Compound  Case  Method  Remark  Result
amorphous oxide with a metal composition of In:Ga:Zn = 2:1:1  O atom (bonded to 1 In, 1 Ga and 1 Zn; 2.61 Å from the defect) at an O vacancy holding two H (charge 0; as two H on metals; the missing O was bonded to 2 Ga and 1 Zn; nearest metals Ga at 1.9 Å, Zn at 1.9 Å, Ga at 2.2 Å, Ga at 2.8 Å and In at 3.6 Å)  DFT (r2SCAN)  such values missed their lab check; a learned potential made the glass; includes a lasting rearrangement of the glass  C_Q (e²qQ/h) of ¹⁷O 5.44 MHz; asymmetry parameter η of the electric field gradient tensor 0.11
InGaZnO4 (amorphous, low density, 5.24 g/cm³)  O atom (bonded to 1 In, 1 Ga and 1 Zn; 2.68 Å from the defect) at an O vacancy holding two H (charge +2; as one H on metal and a hydroxyl; the missing O was bonded to 2 Ga and 2 Zn; nearest metals Ga at 1.8 Å, Ga at 1.9 Å, Zn at 2.6 Å, Zn at 3.4 Å and Zn at 3.6 Å)  DFT (r2SCAN)  such values missed their lab check; a learned potential made the glass; includes a lasting rearrangement of the glass  C_Q (e²qQ/h) of ¹⁷O 5.61 MHz; asymmetry parameter η of the electric field gradient tensor 0.68
amorphous oxide with a metal composition of In:Ga:Zn = 1:1:4  O atom (bonded to 1 Ga and 3 Zn; 3.88 Å from the defect) at interstitial H (charge +1; as a hydroxyl; nearest metals Zn at 2.3 Å, Ga at 2.5 Å, Zn at 2.5 Å, In at 2.6 Å and Zn at 2.9 Å)  LAK on r2SCAN geometries  such values missed their lab check; a learned potential made the glass; includes a lasting rearrangement of the glass  C_Q (e²qQ/h) of ¹⁷O -2.85 MHz
amorphous oxide with a metal composition of In:Ga:Zn = 2:1:2  O atom (bonded to 3 In and 1 Zn; 3.80 Å from the defect) at interstitial H (charge -1; as a hydroxyl; nearest metals Ga at 2.3 Å, In at 2.4 Å, In at 2.6 Å, Zn at 2.7 Å and In at 2.9 Å)  DFT (r2SCAN)  such values missed their lab check; a learned potential made the glass; metals trap two of the electrons, and in HSE06 such forms are almost never as stable as charge +1  C_Q (e²qQ/h) of ¹⁷O 2.39 MHz; asymmetry parameter η of the electric field gradient tensor 0.58